Simulation summary

Crystal	Space group	measured	Method	Remark	Result
PdFe	No. 187	-	EAM (force field)	-	elastic constant C44 36.26 GPa; Poisson's ratio (Hill average) 0.367; longitudinal speed of sound in a polycrystal 4.685 km/s; transverse speed of sound in a polycrystal 2.145 km/s; elastic Debye temperature 303.7 K
LaYAl2O6	No. 225	-	PBEsol	-	elastic constant C44 156.8 GPa; Poisson's ratio (Hill average) 0.223; longitudinal speed of sound in a polycrystal 8.170 km/s; transverse speed of sound in a polycrystal 4.878 km/s; elastic Debye temperature 737.5 K
B5AlSb6	No. 156	-	PET-OMAD-S (machine-learned potential)	-	elastic constant C44 45.76 GPa
CdBe4S5	No. 160	-	PET-OMAD-S (machine-learned potential)	-	elastic constant C44 37.30 GPa; Poisson's ratio (Hill average) 0.266; longitudinal speed of sound in a polycrystal 6.659 km/s; transverse speed of sound in a polycrystal 3.759 km/s; elastic Debye temperature 493.9 K
MoAl3	No. 139	-	EAM (force field)	doubtful: it relaxed to a cell whose proportions differ from the given one's by over 8%	elastic constant C44 25.68 GPa; Poisson's ratio (Hill average) 0.336
AgCuAl4	No. 97	-	MACE-MPA-0 (machine-learned potential)	-	elastic constant C44 19.70 GPa; Poisson's ratio (Hill average) 0.374; longitudinal speed of sound in a polycrystal 5.188 km/s; transverse speed of sound in a polycrystal 2.329 km/s; elastic Debye temperature 307.6 K
Li2TaAsO6	P4/m	-	PBE	-	elastic constant C44 90.37 GPa; Poisson's ratio (Hill average) 0.216; longitudinal speed of sound in a polycrystal 7.387 km/s; transverse speed of sound in a polycrystal 4.444 km/s; elastic Debye temperature 668.0 K
cadmium metagermanate	No. 167	CdGeO3 (garnet): longitudinal speed of sound 5.77 km/s (polycrystal, sample density 6.50 g/cm3); CdGeO3 (phase not stated): transverse speed of sound 2.44 km/s (polycrystal, complex structure, not garnet, bulk density 5.71 g/cm3)	MACE-MPA-0 (machine-learned potential)	-	elastic constant C44 61.47 GPa; Poisson's ratio (Hill average) 0.306; longitudinal speed of sound in a polycrystal 6.267 km/s; transverse speed of sound in a polycrystal 3.313 km/s; elastic Debye temperature 499.4 K
rutile-type iridium dioxide	-	-	MACE-MPA-0 (machine-learned potential)	-	elastic constant C44 99.92 GPa; Poisson's ratio (Hill average) 0.356
BaSr2Ge3O9	P4/mmm	-	rigid-ion Morse (force field)	-	elastic constant C44 156.7 GPa; Poisson's ratio (Hill average) 0.275; longitudinal speed of sound in a polycrystal 7.174 km/s; transverse speed of sound in a polycrystal 3.998 km/s; elastic Debye temperature 587.4 K
Zr8N5	P-4m2	-	PET-OMat-S (machine-learned potential)	-	elastic constant C44 80.13 GPa; Poisson's ratio (Hill average) 0.284; longitudinal speed of sound in a polycrystal 6.354 km/s; transverse speed of sound in a polycrystal 3.487 km/s; elastic Debye temperature 469.1 K
Li2GaAlGe2	R3m	-	PBEsol	-	elastic constant C44 46.48 GPa; Poisson's ratio (Hill average) 0.170; longitudinal speed of sound in a polycrystal 5.599 km/s; transverse speed of sound in a polycrystal 3.532 km/s; elastic Debye temperature 442.4 K
IrNi7Si4	No. 164	-	PET-OMat-S (machine-learned potential)	-	elastic constant C44 57.50 GPa; Poisson's ratio (Hill average) 0.363; longitudinal speed of sound in a polycrystal 5.880 km/s; transverse speed of sound in a polycrystal 2.723 km/s; elastic Debye temperature 407.0 K
ordered Mg0.125Hg0.875O	No. 156	-	SevenNet-0 (machine-learned potential)	-	elastic constant C44 8.88 GPa
SnSi5	No. 156	-	PBEsol	-	elastic constant C44 43.68 GPa; Poisson's ratio (Hill average) 0.263; Vickers hardness (empirical estimate) 6.693 GPa; longitudinal speed of sound in a polycrystal 6.530 km/s; transverse speed of sound in a polycrystal 3.703 km/s; elastic Debye temperature 436.2 K
ZrPtNiSi2	No. 119	-	MACE-MPA-0 (machine-learned potential)	-	elastic constant C44 82.88 GPa; Poisson's ratio (Hill average) 0.317; longitudinal speed of sound in a polycrystal 5.559 km/s; transverse speed of sound in a polycrystal 2.880 km/s; elastic Debye temperature 390.7 K